With r2SCAN+rVV10//rev-vdW-DF2, we obtain for the surface reaction CH3CH(CH3)NC(CH2)NC(CH3)CH3_ads → CH3CH(CH2)NC(CH2)NC(CH3)CH3_ads + H_ads on NiSi(111), Ni/Si termination (remark: not checked against measurements; the surface itself rearranges) a reaction energy (each species adsorbed separately) of -1.00 eV.
With optB88-vdW//r2SCAN+rVV10, we obtain for the reaction O-H* + MoOCl4 → O-MoOCl3* + HCl at a full inhibitor layer of bis(dimethylamino)dimethylsilane (bound by SiMe2(NMe2)2 + H* → SiC4H12N* + C2H7N; 1.8 per nm²) on a-Al2O3 (7.2 OH/nm²) (1.11 nm² cell) (remark: not checked against measurements; one patch of a glass that a learned potential made; the slab has a lower form) a reaction energy (from the separated reactants to the separated products) of -0.43 eV.
With optB88-vdW//r2SCAN+rVV10, we obtain for the reaction C5H9O2* + H* → tBuCOOH at a full inhibitor layer of pivalic acid (bound by tBuCOOH + OH* → C5H9O2* + H2O; 3.3 per nm²) on a-HfO2 (6.7 OH/nm²) (1.19 nm² cell) (remark: r2SCAN+rVV10 missed its lab check on layers' densities and losses; one patch of a glass that a learned potential made) a reaction energy (to the separated products) of 2.46 eV.
Calculations on the dissociation of adsorbed CH2CHCH2 into adsorbed CH2CHCH and H on Rh(211) with optB88-vdW//rev-vdW-DF2 (remark: not checked against measurements) yield a reaction energy (each species adsorbed separately) of 0.36 eV.
With optB88-vdW//rev-vdW-DF2, we obtain for the reaction CH3N(CH2)NH2* → CH3N(CH)NH2* + H* on Ru(0001) (remark: not checked against measurements) a reaction energy (each species adsorbed separately) of -0.09 eV.
With rev-vdW-DF2, we obtain for the step from TiCl4* + H* to TiCl3* + HCl* on the C49-TiSi2(021) slab terminated by silicon (axes chosen so that b > c > a) (remark: this method puts whole depositions too far uphill; the surface itself rearranges) a reaction energy (each species adsorbed separately) of 0.27 eV.
With r2SCAN+rVV10//rev-vdW-DF2, we obtain for TiNF2* decomposition to TiF2* + N* on the mixed N–Ti termination of TiN(100) (remark: this method puts whole depositions too far uphill) a reaction energy (each species adsorbed separately) of 2.71 eV.
Calculations on the reaction O-H* + MoCl5 → O-MoCl4* + HCl at a full inhibitor layer of butanoic acid (bound by nPrCOOH + OH* → C4H7O2* + H2O; 3.4 per nm²) on a-SiO2 (4.1 OH/nm²) (1.45 nm² cell) with r2SCAN+rVV10 (remark: not checked against measurements; one patch of a glass that a learned potential made; the separated products may be too high; the slab has a lower form) yield a reaction energy (from the separated reactants to the separated products) of 1.36 eV.
Calculations on the dissociation of adsorbed CF2O into adsorbed CF2 and O on Mo(110) with r2SCAN+rVV10//rev-vdW-DF2 (remark: not checked against measurements) yield a reaction energy (each species adsorbed separately) of -1.05 eV.
With HSE06-D3(BJ)//r2SCAN+rVV10, we obtain for the etch step *AlF + *N + HF(g) + H2O(g) → *AlF-F + *N-H + H2O(g) (HF splitting its H-F bond over AlF and N, with H2O as the proton's relay) on AlN(0001), with three F for every four top Al atoms (at a site with one N that starts bonded to Al at 1.91, Al at 1.93, Al at 1.94 and Al at 1.95 Å, 1.00 nm² cell) (remark: not checked against measurements; other bonds change too; the polar slab has an unscreened field) a reaction energy (from the separated reactants to the separated products, at the best site found) of -0.88 eV.
Calculations on the reaction CHCHCCHCHC* → CCHCHCCHC* + H* on Co(0001) with rev-vdW-DF2 (remark: not checked against measurements) yield a reaction energy (each species adsorbed separately) of -0.01 eV.
Calculations on the reaction OH* + aniline → NHPh* + H2O on hydroxylated hexagonal La2O3(0001) slab with a surface OH concentration of 10.0 nm⁻² (1.20 nm² cell) with optB88-vdW//r2SCAN+rVV10 (remark: not checked against measurements; the slab has a lower form; the surface has many forms, and lower ones may exist) yield a reaction energy (from the separated reactants to the adsorbed products) of -0.71 eV, a reaction energy (from the separated reactants to the separated products) of 0.60 eV and a desorption energy of the gaseous product of 1.32 eV.